formula & symmetry & method & theoretical absorption onset energy minus bandgap [eV] & direct absorption onset at α = 10 μm⁻¹ [eV] & optical absorption coefficient for vertical transitions at a wavelength of 589 nm [per μm] & ideal solar cell efficiency for a 0.5 μm thick absorber with direct absorption only [%] \\
\hline
Ba$_3$AlN$_3$ & No. 176 & r²SCAN shifted to the HSE06 gap & 0.49 & 2.09 & 10 & 19.3 \\